WMoSe2Te2 in P-6m2 was studied in HSE06@PBE, where its calculated Eg^dir equals 1.048 eV. SnSi₅C₆ in P3m1 (at 15 GPa) was studied in DFT-PBEsol, where its calculated Eg^dir equals 2.374 eV.